Calculated properties

crystal; space group; functional; cell volume per atom [Å³/atom]
lithium zirconium nitride; No. 164; PBE; 10